Simulation summary

When a freestanding sheet of B2PN (biaxial in-plane strain ε = -1.5%) is calculated with HSE03, the electron affinity (EA) is 2.77 eV.

We ran PBE+D3(BJ) on a freestanding sheet of Sb2Se2Te (biaxial in-plane strain ε = -1.6%) (remark: doubtful) and found that its electron affinity (EA) is 4.24 eV.

We ran r2SCAN+D3(BJ) on a freestanding sheet of NaSbSeTe (-1.2% uniaxial strain along the shortest lattice vector) and found that its electron affinity (EA) is 4.27 eV.

When a freestanding sheet of SnTe (uniaxially strained in-plane by +0.75%, normal to a shortest lattice vector) is calculated with PBEsol (remark: doubtful: the k-points may have missed a band edge, or a crossing of bands), the electron affinity (EA) is 3.46 eV.

When a freestanding sheet of Sn2HfS4Se2 is calculated with HSE06@PBE (remark: doubtful), the electron affinity (EA) is 5.49 eV.

When a freestanding sheet of CaI2 is calculated with r2SCAN, the electron affinity (EA) is 2.67 eV.

When a freestanding sheet of Sn2Ge2P2IBr (biaxial in-plane strain ε = +1.5%) is calculated with r2SCAN (remark: doubtful), the electron affinity (EA) is 4.30 eV.

We ran PBEsol on a freestanding sheet of CdTeMoO6 and found that its electron affinity (EA) is 4.81 eV.

When a freestanding sheet of PtSe2 is calculated with PBE, the electron affinity (EA) is 4.35 eV.

We ran HSE06 on a freestanding sheet of GaInSSe (biaxial in-plane strain ε = +1.5%) and found that its electron affinity (EA) is 4.05 eV.

We ran PBE on a freestanding sheet of Pt3SnS2Se6 (+1.6% uniaxial strain along the shortest lattice vector) and found that its electron affinity (EA) is 4.56 eV.

We ran PBEsol on a freestanding sheet of Al2SeS and found that its electron affinity (EA) is 4.07 eV.